Rb2TcBr2I4 (space group C2/m) by rVV10 (remark: doubtful: it includes the strain energy of another functional's geometry) → heat of formation -1.11 eV/atom
Pd₃Ca₂, (110) thin film, slab thickness of about 9 Å by optPBE-vdW → density of states within about 0.2 eV of the Fermi energy 0.450 states/eV per atom
AuMgBa, (101) thin film, ca. 12 Å thick, in the ordered crystal's own setting, outermost Au sites occupied by Ge by BEEF-vdW → WF 3.63 eV
GaNaSi(112̄0) slab (space group P6₃/mmc, No. 194), film 4.1 angstroms in thickness by HISS → computed band gap 1.14 eV
Pt₄Rh₇Ru (space group P3̄m1, No. 164) by r²SCAN → density of states within about 0.4 eV of the Fermi energy 1.392 states/eV per atom
MnAu5Cu6 (space group Immm), (001) surface, 11.8 Å film by PBEsol → surface energy σ 1.41 J m-2
SrAs(112̄0) slab (space group P6̄m2, No. 187), film 14.4 angstroms in thickness by r²SCAN+SOC → IP 2.51 eV
Ni₃PtLa₂As₄ (space group C222, No. 21), Ag_Ni (5-fold site), 1/9 substitution by LDA → density of states within about 0.4 eV of the Fermi energy 0.461 states/eV per atom
Mn₂CdBr₆, 2D sheet by r²SCAN → computed width of the largest electronic gap close to EF 2.781 eV, computed gap between the highest occupied and lowest unoccupied levels 2.781 eV
In₂CuPSe₂ (space group I4̄m2, No. 119) by SevenNet-0 (machine-learned potential) (remark: without LO-TO splitting) → top zone-centre optical mode 285 cm^-1
NiPt₂W(100) slab (space group I4/mmm, No. 139), film 7.6 angstroms in thickness by r²SCAN → average nearest-neighbour interatomic distance 2.565 angstrom, slab thickness between the outermost nuclei 5.744 angstrom, minimum nearest-neighbour distance 2.461 angstrom
ordered Mg₀.₅Cd₀.₂₅Zn₀.₂₅Te(112̄0) slab (space group R3m, No. 160), film 9.0 angstroms in thickness by HSE06 → IP 6.06 eV
Ir₃Hf₅ (space group P6₃/mcm, No. 193), Au_Ir, 8.33% Au doping by PBEsol → density of states within about 0.4 eV of the Fermi energy 0.851 states/eV per atom
FeDySi (space group P4/nmm, No. 129) by HSE06 → computed band gap 0.00 eV
CoMn₃ (space group P6₃/mmc, No. 194), Mo_Mn, 1/18 substitution by mBEEF → density of states within about 0.4 eV of the Fermi energy 1.133 states/eV per atom
Zn₃Ir₂Ca₃ (space group Cmcm, No. 63) by MACE-MPA-0 (machine-learned potential) → G_VRH 20.59 GPa, isotropic Young's modulus in the Voigt–Reuss–Hill (VRH) scheme 54.67 GPa, Voigt-Reuss-Hill Poisson ratio ν_VRH 0.327, longitudinal wave velocity of the polycrystalline aggregate 3.453 km/s, isotropic aggregate VS 1.750 km/s, Debye temperature (elastic) 209.6 K
RhNaSe₂ (space group R3̄m, No. 166), Rh_Se×, supercell size: 28 atoms, reference: pure elements by HSE06 (remark: doubtful: it includes the strain energy of another functional's geometry) → formation energy E_f 3.20 eV
AlZnNi₄(100) slab (space group C2/m, No. 12), film 7.6 angstroms in thickness by r²SCAN → density of states within about 0.2 eV of the Fermi energy 1.053 states/eV per atom
CsHSe(100) slab (space group P2₁/m, No. 11), film 9.5 angstroms in thickness by PBEsol → computed band gap 2.61 eV
Al₃NiCo₂ (space group P3m1, No. 156) by PBEsol → C13 86.44 GPa, C33 305.5 GPa, C44 55.11 GPa, max. atomic spin moment ms 1.290 μB, Voigt-Reuss-Hill Poisson ratio ν_VRH 0.309, longitudinal wave velocity of the polycrystalline aggregate 6.344 km/s
Au₉Ag₃Pd₂Mg₂ (space group C2, No. 5) by EAM (force field) → G_VRH 28.97 GPa, isotropic Young's modulus in the Voigt–Reuss–Hill (VRH) scheme 80.84 GPa, Γ-point frequency of the computational cell's topmost phonon branch 307.2 cm^-1, formation energy referenced to the I4/mmm phases of MgPdAu₆ and MgPdAg₆ -2.791 meV per atom, Voigt-Reuss-Hill Poisson ratio ν_VRH 0.395, longitudinal wave velocity of the polycrystalline aggregate 3.408 km/s
GdOCl (space group P4/nmm, No. 129), S_Cl, 1/8 substitution by DD-r²SCANH → computed width of the largest electronic gap close to EF 3.602 eV, computed gap between the highest occupied and lowest unoccupied levels 2.451 eV, M_tot per cell 57 μB, max. atomic spin moment ms 6.950 μB
AlCu₃Ni(112̄0) slab (space group R3m, No. 160), film 9.1 angstroms in thickness by r²SCAN → density of states within about 0.2 eV of the Fermi energy 0.451 states/eV per atom, max. atomic spin moment ms 0.770 μB
PdRuAs(110) slab (space group F4̄3m, No. 216), film 12.1 angstroms in thickness by LDA (remark: doubtful: it includes the strain energy of another functional's geometry) → surface energy σ 1.78 J m-2